1. In<sub>2</sub>Sc<sub>3</sub>YN<sub>6</sub> (space group P3m1), P replacing N (site 1 of 6), on 1 of 24 sublattice sites: r2SCAN+rVV10 (remark: doubtful: it includes the strain energy of another functional's geometry) substitution energy E<sub>sub</sub> 2.81 eV